Compound, Symmetry, Theory, Calculated band gap [eV]
TlAgO2, R-3m, r2SCAN+rVV10, 0.00